First-principles data

Calculations on a neutral vacancy on the Nb sublattice (site 2 of 3) in Hf5Nb3CN7 (Pm, no. 6) (32-atom cell, from the pure elements) with DFT-r2SCAN yield a formation energy of 1.60 eV. Calculations on a neutral vacancy on the Pd sublattice in HfPd2In (P4/mmm, no. 123) (32-atom cell, from the pure elements) with DFT-HSE06 (remark: doubtful: it includes the strain energy of another functional's geometry) yield a formation energy of 2.11 eV. With r2SCAN+D3(BJ), we obtain for a neutral interstitial Cu atom in CdHg2S3 (C2, no. 5) (24-atom cell, from the pure elements) a formation energy of 1.41 eV. Calculations on a neutral Ru-on-Ni antisite (12-fold site) in La6RuNi4Al3Sn (P-6m2) (30-atom cell, from the pure elements) with vdW-DF-cx (remark: doubtful: it includes the strain energy of another functional's geometry) yield a formation energy of 0.36 eV. Calculations on a neutral interstitial H atom in La3Si2N3O4 (I-4m2, no. 119) (48-atom cell, from the pure elements) with DFT-PBEsol (remark: doubtful: the cell isn't fully relaxed) yield a formation energy of 1.34 eV. Calculations on a neutral Al vacancy (site 2 of 4) in Sc3HfAl8 (Cm) (36-atom cell, from the pure elements) with BLYP (remark: doubtful: it includes the strain energy of another functional's geometry) yield a formation energy of 1.51 eV. Calculations on a neutral interstitial H atom in Rb2Ba3Cu2Sb2S10 (C2/m, no. 12) (38-atom cell, from the pure elements) with r2SCAN+D3(BJ)-ATM (remark: doubtful: it includes the strain energy of another functional's geometry) yield a formation energy of 0.59 eV. With SCAN, we obtain for a neutral Ti vacancy in TiPdNiAl (F-43m) (32-atom cell, from the pure elements) (remark: doubtful: it includes the strain energy of another functional's geometry) a formation energy of 1.74 eV. With DFT-PBEsol, we obtain for a neutral vacancy on the Rh sublattice in Rh4Ni (I4/m, no. 87) (30-atom cell, Rh-rich) a formation energy of 1.99 eV. Calculations on a neutral vacancy on the Mo sublattice (next to 12 Fe, 3 Mo and 1 Sc) in ScMo3Fe8 (P3m1, no. 156) (36-atom cell, from the pure elements) with r2SCAN+rVV10 (remark: doubtful) yield a formation energy of 3.44 eV. Calculations on a neutral vacancy on the Zr sublattice (site 1 of 3) in Hf2Zr4CN5 (Pmmm, no. 47) (48-atom cell, from the pure elements) with N12 (remark: doubtful: it includes the strain energy of another functional's geometry) yield a formation energy of 4.88 eV. Calculations on a neutral vacancy on the S sublattice in Ac2SH4 (R-3m, no. 166) (49-atom cell, from the pure elements) with PET-OMat-S+D3(BJ) (machine-learned potential) yield a formation energy of 5.15 eV.